Simulation summary

Compound & Case & Functional & Remark & Result \\
\hline
a-InGaZnO (In:Ga:Zn = 4:1:1) & Zn atom (bonded to 4 O; 3.64 Å from the defect) at an O vacancy holding one H (charge +1; as H on metal; the missing O was bonded to 2 In and 2 Ga; nearest metals Ga at 1.8 Å, Ga at 2.0 Å, In at 2.3 Å, In at 2.4 Å and Ga at 3.4 Å) & LAK on r2SCAN geometries & such values missed their lab check; a learned potential made the glass & C_Q (e²qQ/h) of ⁶⁷Zn -26.9 MHz \\
amorphous In-Ga-Zn oxide (In:Ga:Zn = 5:1:6) & Zn atom (bonded to 4 O; 2.50 Å from the defect) at interstitial H (charge -1; as a hydroxyl; nearest metals Zn at 2.3 Å, Zn at 2.3 Å, Zn at 2.5 Å, In at 2.6 Å and Ga at 2.7 Å) & r2SCAN & such values missed their lab check; a learned potential made the glass; it may ionize in a larger cell; metals trap two of the electrons, and in HSE06 such forms are almost never as stable as charge +1; includes a lasting rearrangement of the glass & C_Q (e²qQ/h) of ⁶⁷Zn -21.6 MHz; EFG asymmetry parameter η 0.48 \\
amorphous ternary oxide containing gallium and zinc in a mole ratio of 1 to 5 & Zn atom (bonded to 4 O; 3.47 Å from the defect) at interstitial H (charge +1; as a hydroxyl; nearest metals Ga at 2.3 Å, Zn at 2.6 Å, Ga at 2.7 Å, Zn at 2.9 Å and Zn at 3.1 Å) & HSE06 on r2SCAN geometries & such values missed their lab check; a learned potential made the glass & C_Q (e²qQ/h) of ⁶⁷Zn -25.4 MHz \\
a-InGaZnO (In:Ga:Zn = 1:2:1) & Zn atom (bonded to 4 O; 3.73 Å from the defect) at interstitial H (charge +1; as a hydroxyl; nearest metals Zn at 2.4 Å, In at 2.6 Å, In at 2.6 Å, Ga at 2.9 Å and Ga at 3.0 Å) & r2SCAN & such values missed their lab check; a learned potential made the glass & C_Q (e²qQ/h) of ⁶⁷Zn -16.7 MHz; EFG asymmetry parameter η 0.35 \\
a-InGaZnO (In:Ga:Zn = 2:3:1) & Zn atom (bonded to 3 O and 1 H; to 4 O without the defect; 2.25 Å from the defect) at an O vacancy holding two H (charge 0; as two H on metals; the missing O was bonded to 2 In, 1 Ga and 1 Zn; nearest metals In at 1.8 Å, Ga at 2.1 Å, Zn at 2.4 Å, In at 2.4 Å and In at 3.4 Å) & r2SCAN & such values missed their lab check; a learned potential made the glass & C_Q (e²qQ/h) of ⁶⁷Zn 43.7 MHz; EFG asymmetry parameter η 0.64 \\
InGaZnO₄ (amorphous, quench rate = 3 K/ps) & Zn atom (bonded to 4 O at 1.96 to 2.12 Å), sample 3, generated by quenching, no defect introduced & LAK on r2SCAN geometries & such values missed their lab check; a learned potential made the glass & C_Q (e²qQ/h) of ⁶⁷Zn 26.4 MHz \\
a-InGaZnO (In:Ga:Zn = 1:1:4) & Zn atom (bonded to 4 O; 2.86 Å from the defect) at an O vacancy holding one H (charge -1; as H on metal; the missing O was bonded to 4 Zn; nearest metals Zn at 1.5 Å, Zn at 1.7 Å, In at 2.1 Å, Zn at 2.7 Å and Zn at 3.3 Å) & HSE06 on r2SCAN geometries & such values missed their lab check; a learned potential made the glass; it may ionize in a larger cell; metals trap two of the electrons, and in HSE06 such forms are almost never as stable as charge +1; the sign means little, as η is near 1 & C_Q (e²qQ/h) of ⁶⁷Zn 24.4 MHz \\
a-InGaZnO (In:Ga:Zn = 2:1:3) & Zn atom (bonded to 4 O; to 5 O without the defect; 3.77 Å from the defect) at interstitial H (charge +1; as a hydroxyl; nearest metals Zn at 2.3 Å, In at 2.3 Å, Zn at 2.4 Å, Ga at 2.7 Å and Zn at 3.0 Å) & LAK on r2SCAN geometries & such values missed their lab check; a learned potential made the glass & C_Q (e²qQ/h) of ⁶⁷Zn -23.0 MHz \\